DFT results

r²SCAN+U predicts that Lu7BiMo4O24 in No. 5 has a crystallographic density D_x of 8.22 g/cm³ and an energy relative to the most stable decomposition products of 14 meV atom⁻¹.
r2SCAN gives MgZnB24C4 in No. 44 a crystallographic density D_x of 3.04 g/cm³, an energy relative to the most stable decomposition products of 36 meV atom⁻¹ and an E_coh per atom of 6.18 eV atom⁻¹.
r2SCAN gives AlZr6N8 in No. 156 a crystallographic density D_x of 6.28 g/cm³, an energy relative to the most stable decomposition products of 125 meV atom⁻¹, an E_coh per atom of 6.79 eV atom⁻¹ and a D(E_F) of 0.22 per eV per atom.
r2SCAN predicts that Mg6Cd2SeS7 in No. 115 has a crystallographic density D_x of 2.95 g/cm³, an energy relative to the most stable decomposition products of 30 meV atom⁻¹ and an E_coh per atom of 3.65 eV atom⁻¹.
r²SCAN+rVV10 gives AcTe2S in Cmcm a crystallographic density D_x of 7.05 g/cm³, an energy relative to the most stable decomposition products of -43 meV atom⁻¹, an E_coh per atom of 4.51 eV atom⁻¹ and a D(E_F) of 0.16 per eV per atom.
r²SCAN+rVV10 predicts that BaSrAuP in No. 216 has a crystallographic density D_x of 6.70 g/cm³, an energy relative to the most stable decomposition products of 65 meV atom⁻¹ and an E_coh per atom of 3.90 eV atom⁻¹.
r2SCAN predicts that GeSi3 in No. 33 has a crystallographic density D_x of 3.14 g/cm³, an energy relative to the most stable decomposition products of 20 meV atom⁻¹ and an E_coh per atom of 4.45 eV atom⁻¹.
r²SCAN+U predicts that MnFe3(PO4)4 in Pc has a crystallographic density D_x of 3.63 g/cm³ and an energy relative to the most stable decomposition products of 7 meV atom⁻¹.
r2SCAN gives SiO2 in No. 40 a crystallographic density D_x of 2.19 g/cm³ and an energy relative to the most stable decomposition products of 6 meV atom⁻¹. Measurements on SiO2 (hexagonal) find a density of 2650 kg/m³ (298 K).
r²SCAN+rVV10 predicts that Ge7As7P24 in No. 2 has a crystallographic density D_x of 3.58 g/cm³, an energy relative to the most stable decomposition products of 20 meV atom⁻¹ and an E_coh per atom of 3.55 eV atom⁻¹.
r2SCAN gives ScGaTi2Ta2O12 in No. 35 a crystallographic density D_x of 6.41 g/cm³, an energy relative to the most stable decomposition products of 30 meV atom⁻¹ and an E_coh per atom of 6.81 eV atom⁻¹.
r2SCAN gives Na3Mg6Sc(PO4)6 in R-3c a crystallographic density D_x of 3.36 g/cm³ and an E_coh per atom of 5.43 eV atom⁻¹.
r2SCAN gives Li2MgGa in No. 166 a crystallographic density D_x of 2.57 g/cm³, an energy relative to the most stable decomposition products of 35 meV atom⁻¹, an E_coh per atom of 2.15 eV atom⁻¹ and a D(E_F) of 0.28 per eV per atom.
r2SCAN gives Ca3Al2Ge3O12 in No. 142 a crystallographic density D_x of 4.37 g/cm³, an energy relative to the most stable decomposition products of 50 meV atom⁻¹ and an E_coh per atom of 5.69 eV atom⁻¹. When Ca3Al2Ge3O12 (garnet, Ia-3d) is measured, the density is 4.37 g/cm³ (powder, buoyancy in n-octane).
r2SCAN gives Ir6Pb2Bi3S2 in R-3m a crystallographic density D_x of 13.89 g/cm³, an E_coh per atom of 4.61 eV atom⁻¹ and a D(E_F) of 0.347 per eV per atom.
r2SCAN gives TiRu7O16 in No. 71 a crystallographic density D_x of 6.65 g/cm³, an energy relative to the most stable decomposition products of 22 meV atom⁻¹, an E_coh per atom of 5.36 eV atom⁻¹ and a D(E_F) of 0.31 per eV per atom.
r2SCAN predicts that Mg2RuPdIn2 in P42/nnm has a crystallographic density D_x of 6.51 g/cm³, an E_coh per atom of 3.48 eV atom⁻¹ and a D(E_F) of 0.172 per eV per atom.
r2SCAN predicts that AlSb in No. 223 has a crystallographic density D_x of 3.37 g/cm³, an energy relative to the most stable decomposition products of 194 meV atom⁻¹ and an E_coh per atom of 3.14 eV atom⁻¹. In experiments on AlSb (F-43m), the cohesive energy is 3.47 eV per atom. In experiments on AlSb (cubic, F-43m), the density is 4.26 g/cm³ (298 K).
r2SCAN gives alpha-domeykite (Cu3As) a crystallographic density D_x of 8.05 g/cm³, an energy relative to the most stable decomposition products of 7 meV atom⁻¹, an E_coh per atom of 3.63 eV atom⁻¹ and a D(E_F) of 0.20 per eV per atom. Measurements on it find a density of 8 g/cm³ (cubic).
r2SCAN predicts that Ba3ZnTa2O9 in No. 164 has a crystallographic density D_x of 7.92 g/cm³, an energy relative to the most stable decomposition products of -45 meV atom⁻¹ and an E_coh per atom of 6.38 eV atom⁻¹. As measured, it has a density of 7.944 g/cm³ (perovskite, theoretical density from lattice constants).
r²SCAN+rVV10 gives Li4CuAgSb2 in No. 115 a crystallographic density D_x of 5.53 g/cm³, an energy relative to the most stable decomposition products of 22 meV atom⁻¹ and an E_coh per atom of 2.90 eV atom⁻¹.
r2SCAN gives Nb5TcNi2B6 in Cm a crystallographic density D_x of 8.03 g/cm³, an energy relative to the most stable decomposition products of 48 meV atom⁻¹, an E_coh per atom of 6.73 eV atom⁻¹ and a D(E_F) of 0.42 per eV per atom.
PBEsol predicts that Li3Pd2Be13 in P-6m2 has a crystallographic density D_x of 3.42 g/cm³, an energy relative to the most stable decomposition products of 75 meV atom⁻¹ and a D(E_F) of 0.33 per eV per atom.
r²SCAN+U gives Na4CuO3 in No. 71 a crystallographic density D_x of 2.68 g/cm³ and an energy relative to the most stable decomposition products of 89 meV atom⁻¹.